Computed values

PBEsol predicts that Ba2MgAu6Al (R-3m) has an elastic modulus C33 of 79.19 GPa, an elastic modulus C44 of 8.87 GPa, a Poisson's ratio (Hill) of 0.383, a longitudinal sound speed in the polycrystalline material of 2.876 km s⁻¹, a polycrystalline transverse sound velocity of 1.252 km s⁻¹ and an elastic Debye temperature θD of 144.9 K.
r²SCAN predicts that Cu2PtNiAl4 (P4/mmm) has an elastic modulus C33 of 189.7 GPa, an elastic modulus C44 of 112.0 GPa, a formation energy referenced to the P4/mmm phases of Pt3NiAl4 and Cu3NiAl4 of -29.78 meV/atom, a Poisson's ratio (Hill) of 0.333, a longitudinal sound speed in the polycrystalline material of 5.623 km s⁻¹ and a polycrystalline transverse sound velocity of 2.813 km s⁻¹.
r²SCAN predicts that Hf2Pt2AlSb (I-42d) has an elastic modulus C33 of 231.4 GPa, an elastic modulus C44 of 81.72 GPa, a Poisson's ratio (Hill) of 0.298, a longitudinal sound speed in the polycrystalline material of 4.534 km s⁻¹, a polycrystalline transverse sound velocity of 2.433 km s⁻¹ and an elastic Debye temperature θD of 296.0 K.
PBEsol gives SrIn2SnO6 (R-3) an elastic modulus C33 of 117.0 GPa, an elastic modulus C44 of 30.50 GPa, a Poisson's ratio (Hill) of 0.278, a longitudinal sound speed in the polycrystalline material of 5.256 km s⁻¹, a polycrystalline transverse sound velocity of 2.914 km s⁻¹ and an elastic Debye temperature θD of 387.8 K.
PBEsol predicts that CrIr5 (P-62m) has an elastic modulus C33 of 702.1 GPa, an elastic modulus C44 of 130.7 GPa, a Poisson's ratio (Hill) of 0.295, a longitudinal sound speed in the polycrystalline material of 5.440 km s⁻¹, a polycrystalline transverse sound velocity of 2.933 km s⁻¹ and an elastic Debye temperature θD of 408.3 K.
PBEsol gives WPd12Sn3 (P4/mmm) an elastic modulus C33 of 261.9 GPa, an elastic modulus C44 of 82.88 GPa and a Poisson's ratio (Hill) of 0.329.
PBEsol predicts that Mg2PdAl (P63/mmc) has an elastic modulus C33 of 112.8 GPa, an elastic modulus C44 of 47.73 GPa, a Poisson's ratio (Hill) of 0.271, a longitudinal sound speed in the polycrystalline material of 5.729 km s⁻¹, a polycrystalline transverse sound velocity of 3.211 km s⁻¹ and an elastic Debye temperature θD of 407.3 K.
r²SCAN gives Sc3AlTe6 (R-3) an elastic modulus C33 of 77.03 GPa, an elastic modulus C44 of 26.67 GPa, a formation energy referenced to the R-3 phases of Sc2Te3 and Al2Te3 of 22.70 meV/atom, a Poisson's ratio (Hill) of 0.228, a longitudinal sound speed in the polycrystalline material of 3.744 km s⁻¹ and a polycrystalline transverse sound velocity of 2.222 km s⁻¹.
PBEsol gives LaNiPt3Ga6 (P-6m2) an elastic modulus C33 of 181.5 GPa, an elastic modulus C44 of 61.00 GPa, a highest phonon frequency at q = 0 for the cell used in the calculation of 226.7 1/cm, a Poisson's ratio (Hill) of 0.345, a longitudinal sound speed in the polycrystalline material of 4.314 km s⁻¹ and a polycrystalline transverse sound velocity of 2.096 km s⁻¹.
N12 gives Cu4As (I4/m) an elastic modulus C33 of 161.8 GPa, an elastic modulus C44 of 47.19 GPa, a Poisson's ratio (Hill) of 0.378, a longitudinal sound speed in the polycrystalline material of 4.384 km s⁻¹, a polycrystalline transverse sound velocity of 1.941 km s⁻¹ and an elastic Debye temperature θD of 282.0 K.
PBEsol gives RuCo2Ni2Si10 (I4/mmm) an elastic modulus C33 of 243.4 GPa, an elastic modulus C44 of 92.91 GPa and a Poisson's ratio (Hill) of 0.338.
PBEsol predicts that Nb4GaGe (P4/mcc) has an elastic modulus C33 of 268.7 GPa, an elastic modulus C44 of 122.7 GPa, a Poisson's ratio (Hill) of 0.276, a longitudinal sound speed in the polycrystalline material of 6.115 km s⁻¹, a polycrystalline transverse sound velocity of 3.399 km s⁻¹ and an elastic Debye temperature θD of 441.2 K.
PBEsol predicts that WCr4 (I4/m) has an elastic modulus C33 of 514.7 GPa, an elastic modulus C44 of 104.3 GPa, a Poisson's ratio (Hill) of 0.308, a longitudinal sound speed in the polycrystalline material of 6.500 km s⁻¹, a polycrystalline transverse sound velocity of 3.425 km s⁻¹ and an elastic Debye temperature θD of 495.8 K.
PBEsol predicts that Zr4ZnGaC2 (P-6m2) has an elastic modulus C33 of 199.1 GPa, an elastic modulus C44 of 10.53 GPa and a Poisson's ratio (Hill) of 0.367.
PBEsol predicts that BeCdSi2P4 (I-4) has an elastic modulus C33 of 139.3 GPa, an elastic modulus C44 of 66.55 GPa, a highest phonon frequency at q = 0 for the cell used in the calculation of 527.9 1/cm, a Poisson's ratio (Hill) of 0.256, a longitudinal sound speed in the polycrystalline material of 6.884 km s⁻¹ and a polycrystalline transverse sound velocity of 3.944 km s⁻¹.
PBEsol predicts that Zr2Ge (P4/nmm) has an elastic modulus C33 of 279.1 GPa, an elastic modulus C44 of 70.56 GPa and a Poisson's ratio (Hill) of 0.287.
PBEsol gives Ti7Ni6 (R-3m) an elastic modulus C33 of 247.9 GPa, an elastic modulus C44 of 56.47 GPa, a Poisson's ratio (Hill) of 0.303, a longitudinal sound speed in the polycrystalline material of 6.388 km s⁻¹, a polycrystalline transverse sound velocity of 3.393 km s⁻¹ and an elastic Debye temperature θD of 477.7 K.
PBEsol predicts that Y4PdAg2Ga (R-3m) has an elastic modulus C33 of 136.7 GPa, an elastic modulus C44 of 31.19 GPa, a Poisson's ratio (Hill) of 0.321, a longitudinal sound speed in the polycrystalline material of 4.223 km s⁻¹, a polycrystalline transverse sound velocity of 2.171 km s⁻¹ and an elastic Debye temperature θD of 257.6 K.
r²SCAN gives Zr6RuSi2 (P-62m) an elastic modulus C33 of 138.2 GPa, an elastic modulus C44 of 67.83 GPa, a Poisson's ratio (Hill) of 0.341, a longitudinal sound speed in the polycrystalline material of 5.333 km s⁻¹, a polycrystalline transverse sound velocity of 2.621 km s⁻¹ and an elastic Debye temperature θD of 324.4 K.
PBEsol predicts that Mg4Pt2GaSi (P-6m2) has an elastic modulus C33 of 163.2 GPa, an elastic modulus C44 of 56.87 GPa, a Poisson's ratio (Hill) of 0.248, a longitudinal sound speed in the polycrystalline material of 5.099 km s⁻¹, a polycrystalline transverse sound velocity of 2.950 km s⁻¹ and an elastic Debye temperature θD of 378.1 K.
PBEsol predicts that SrCaNi3 (P3m1) has an elastic modulus C33 of 52.19 GPa, an elastic modulus C44 of 7.04 GPa and a Poisson's ratio (Hill) of 0.284.
PBEsol predicts that PdAu3Sn6 (P3m1) has an elastic modulus C33 of 122.7 GPa, an elastic modulus C44 of 19.86 GPa, a Poisson's ratio (Hill) of 0.395, a longitudinal sound speed in the polycrystalline material of 3.329 km s⁻¹, a polycrystalline transverse sound velocity of 1.388 km s⁻¹ and an elastic Debye temperature θD of 163.9 K.
PBEsol predicts that La2YSb2 (P4/mbm) has an elastic modulus C33 of 100.8 GPa, an elastic modulus C44 of 47.34 GPa, a Poisson's ratio (Hill) of 0.263, a longitudinal sound speed in the polycrystalline material of 4.044 km s⁻¹, a polycrystalline transverse sound velocity of 2.294 km s⁻¹ and an elastic Debye temperature θD of 243.6 K.
PBEsol gives Sr2RhAuC (P4/mmm) an elastic modulus C33 of 313.5 GPa, an elastic modulus C44 of 16.55 GPa, a Poisson's ratio (Hill) of 0.290, a longitudinal sound speed in the polycrystalline material of 3.995 km s⁻¹, a polycrystalline transverse sound velocity of 2.171 km s⁻¹ and an elastic Debye temperature θD of 256.3 K.